According to HSE06 hybrid DFT, Sb on Ge's site in clinopyroxene CaZnGe2O6 (C2/c) (remark: further charges may be stable) has a transition level above valence band (+1/-1) of 3.52 eV and a transition level below conduction band (+1/-1) of 0.98 eV.
According to r2SCAN meta-GGA, a glaserite-type K₃YV₂O₈(011̄2) slab (O-terminated, with KO beneath, from the bulk band edges) has an electron affinity of 2.97 eV.
At the r2SCAN meta-GGA level, a nearest-neighbor Ge_{Al}–Ge_{Al} pair in wurtzite AlN (P6₃mc) shows a lowest energy found relative to the nearest pair (charge +2, 4.37 Å apart) of -0.20 eV.
At the r2SCAN meta-GGA level, a Cu₂InAlSe₃S(100) slab (P1) (Se-terminated, with In, Se and Al beneath, from the bulk band edges) shows an ionization energy of 5.27 eV.
According to HSE06 hybrid DFT, a HgCd₂S₃(100) slab (Cmc2₁) (CdS-terminated, with CdS beneath, from the bulk band edges) has an ionization energy of 6.51 eV.
At the r2SCAN with HSE06 band edges level, Cl_{S} in Ag₃Cu₃P₂S₈ (P1) (Wyckoff 1a (0.4, 0.5, 0.78), at the chemical potential limit that most favors the defect) shows a formation energy with Fermi level at valence band top (charge +1) of 0.23 eV, a formation energy with Fermi level at valence band top (charge 0) of 1.25 eV and a formation energy with Fermi level at valence band top (charge -1) of 2.42 eV.
According to r2SCAN+rVV10, an AgMgInSe₃(010) slab (Cm) (AgMgInSe₃-terminated, with AgMgInSe₃ beneath) has a tensile surface stress averaged over directions of 0.5 N/m.
At the HSE06 hybrid DFT level, the (001) surface of Sr2Sb2O2S3 (C2/m) (ending in half a plane of S over Sb, from the bulk band edges) shows an ionization energy of 5.39 eV.